{"formula": "MnPd11", "sg": "Immm", "case": "-0.8% biaxial strain in the (001) plane", "xc": "PET-OMat-S (machine-learned potential)", "remark": "not the ground state", "strain energy [meV atom⁻¹]": 0.720, "average of the two in-plane principal stresses (tension taken as positive) [GPa]": -0.969}